Pb6S5Te (space group P2/m), (110) surface, 11.0 Å film | HSEsol+SOC | VBM depth below vacuum: 5.18 eV
MgZn4Se4Te (space group Cm), (010) surface, 8.2 Å film | r²SCAN | VBM depth below vacuum: 5.94 eV
Sr2NH (space group R-3m), (11-20) surface, 13.2 Å film | PBEsol+D3(BJ) | VBM depth below vacuum: 2.52 eV
AgBO2 (space group I-42d), (110) slab, 8.2 Å film | PBEsol | VBM depth below vacuum: 5.83 eV
Pb7S2Se2Te3 (space group P-1), (100) slab, 8.9 Å film | HISS+SOC | VBM depth below vacuum: 4.98 eV
CdSnZnO3 (space group P21/m), (010) surface, 4.4 Å film | r2SCAN+D3(BJ) | VBM depth below vacuum: 5.44 eV
HfTiPt2Se8, 2D sheet | AM05 (remark: doubtful) | VBM depth below vacuum: 5.29 eV
Ca3InN3 (space group Cmcm), (001) slab, 12.5 Å film | HSE06 | VBM depth below vacuum: 3.97 eV
GaAl2B2N5 (space group Imm2), (010) surface, 7.1 Å film | r2SCAN+SOC | VBM depth below vacuum: 4.20 eV
Ca2Ge3O8 (space group C2/m), (110) slab, 15.4 Å film | LDA | VBM depth below vacuum: 7.08 eV
CaPb2Br6, 2D sheet | HISS | VBM depth below vacuum: 7.95 eV
Ca3Ag2F8 (space group P2/m), (100) slab, 13.3 Å film | LDA (remark: doubtful: the result may owe much to the strain of another method's geometry) | VBM depth below vacuum: 6.04 eV